Task: estimate the r²SCAN result for a (110)-oriented O5Se2Zn surface [Pbcn, orthorhombic] (outermost layer O, subsurface Zn).
Answer: outward relaxation of surface O atoms relative to the slab center 0.19 Å

Task: estimate the r²SCAN result for the (010) surface of Ca2NiRhSn4 [Amm2] (ending in Ca2NiRhSn4 over Ca2NiRhSn4).
Answer: outward relaxation of surface Ca atoms relative to the slab center 0.02 Å, outward relaxation of surface Ni atoms relative to the slab center -0.26 Å, outward relaxation of surface Sn atoms relative to the slab center 0.14 Å and outward relaxation of surface Rh atoms relative to the slab center -0.17 Å

Task: estimate the r²SCAN result for the (001) surface of MnFeAl2 [I4/mmm] (ending in half a plane of Al over MnFe).
Answer: outward relaxation of surface Al atoms relative to the slab center -0.16 Å

Q: What does r2SCAN+rVV10 give for a (010)-oriented C3H5LiO4 surface [P2_1/c, monoclinic] (outermost layer H, subsurface O)?
A: The outward relaxation of surface H atoms relative to the slab center is 0.01 Å.